DFT results

Calculations on a vanadium-for-Sc substitution (next to 4 As and 2 Se) in As2 Sc5 Se2 (Cmce) (sublattice concentration 1/20) with r²SCAN yield a lattice constant a of 13.47 Å, a lattice constant b of 7.185 Å, a lattice constant c of 7.190 Å, a mean distance from the doped site to its 6 nearest neighbours of 2.697 Å and a change in volume per atom of -1.304 %. With r²SCAN, we obtain for a neutral Cd-on-Ca antisite in CaH2CdO2Cl2 (P3m1) (32-atom cell) a calculated widest gap near the Fermi level of 3.663 eV and a calculated gap between filled and empty levels of 3.663 eV. With r²SCAN+rVV10, we obtain for the (100) face of Ni1 Se1 Si1 (Pca2_1) (d_slab = 8.5 Å) an electron affinity of 4.74 eV. Calculations on Zr substituting for W in hexagonal WC (P-6m2) (1 in 18) with r²SCAN+SOC yield a substitution energy of 1.00 eV. Calculations on the (100) face of Ni4 Pt7 (P-1) (d_slab = 13.6 Å) with GGA-PBEsol yield a mean distance to the nearest neighbour of 2.572 Å, a distance between the film's outermost nuclei of 12.74 Å and a shortest distance between two atoms of 2.488 Å. With HSE, we obtain for the (11-20) face of Rh1 S2 Te1 (R-3m) (d_slab = 7.1 Å) a calculated band gap of 0.00 eV. Calculations on CdZn3S3Se (Cm) with LDA yield a mean electron mass of 0.12 m_e. Calculations on the (010) face of monoclinic fergusonite LuNbO4 (d_slab = 5.4 Å) with PET-OMat-S+D3(BJ) (machine-learned potential) yield a surface energy of 1.43 J/m2. With LDA, we obtain for Ag7 Pt1 Zn1 (Imm2) (remark: doubtful: it includes the strain energy of another functional's geometry) an energy of mixing from PtZn8 and PtAg8 in the I4/mmm structure of -19.16 meV/atom. Calculations on the (101) face of Ag1 Cu1 Ga4 (P4/mmm) (d_slab = 6.8 Å) with HSE yield a density of states within about 0.2 eV of the Fermi level of 0.368 states/eV per atom. Calculations on Ag1 Ge2 Y2 (P4/mbm) with SG4 yield a density of states within about 0.4 eV of the Fermi level of 0.461 states/eV per atom. Calculations on the (101) face of Al4 Ni1 Si2 Y2 (I4/mmm) (d_slab = 8.0 Å) with GGA-PBEsol yield a work function of 4.02 eV.